Q: What does DFT-PBE give for the (110) surface of MoNi in P4/mmm (5.5 Å film) (remark: doubtful: it includes the strain energy of another functional's geometry)?
A: The surface energy is 2.64 J/m2.

Task: estimate the PBEsol+U result for Cu4IBr3 in #215 (remark: doubtful: it includes the strain energy of another functional's geometry).
Answer: enthalpy of mixing ΔH_mix from the F-43m end members CuI and CuBr 5.673 meV atom⁻¹

Task: estimate the GFN1-xTB (tight binding) result for NbWS3Se in P3m1.
Answer: density of states within about 0.4 eV of the Fermi energy 0.534 states/eV per atom

Task: estimate the DFT-HSE06 result for SiGe3 in Imm2.
Answer: theoretical minimum direct band gap 0.699 eV

Task: estimate the DFT-PBEsol result for AgInTe2 in R-3m.
Answer: unit cell dimension a 4.196 Å, c 20.37 Å, mass per unit volume 7.666 g/cc, mean nearest-neighbor separation 2.933 Å and minimum nearest-neighbour distance 2.908 Å
Experiment gives AgInTe2 (chalcopyrite, I-42d) a density of 6.12 g/cm³ (X-ray).

Task: estimate the PET-OMat-S (machine-learned potential) result for Fe2Co2NiPt3 in #107.
Answer: V/N 13.0 Å³/atom

Task: estimate the DFT-PBEsol result for Pb4SiGe in #123.
Answer: density of states within about 0.4 eV of the Fermi energy 0.395 states/eV per atom

Task: estimate the DFT-PBEsol result for Al2B2N3P in #8.
Answer: density of states within about 0.2 eV of the Fermi energy 0.220 states/eV per atom

Task: estimate the DFT-r2SCAN result for a (11-20)-oriented surface of GeSi3C3Sn in #160 (5.0-Å-thick slab).
Answer: density of states within about 0.2 eV of the Fermi energy 0.273 states/eV per atom

Task: estimate the PET-OMAD-S (machine-learned potential) result for NbSiC2 in #160.
Answer: bulk modulus K 196 GPa

Q: What does DFT-PBEsol give for CoNiSi4 in #166?
A: The density of states within about 0.4 eV of the Fermi energy is 0.203 states/eV per atom.

Task: estimate the RPBE result for a (0001)-oriented surface of ReRu3 in #194 (4.3-Å-thick slab).
Answer: E_vac − EF 4.51 eV